First-principles data

Formula & Symmetry & Functional & Bulk modulus [GPa] \\
\hline
SrAg4Al6 & P-6m2 & r2SCAN & 82 \\
CaPb₂ & C2/m & r²SCAN+rVV10 & 42 \\
Ra₅V₃O₁₂F & P6₃/m & r²SCAN+rVV10 & 65 \\
InGaBr3 & P21/c & r²SCAN+rVV10 & 14 \\
TaRhTe₄ & Pmn2₁ & r²SCAN+rVV10 & 37 \\
BiNi₂InO₆ & R3 & r²SCAN+rVV10 & 167 \\
ScNi₃Ga₂ & C2/m & r2SCAN & 148 \\
Sr₄RhPt & C2/c & r2SCAN & 31 \\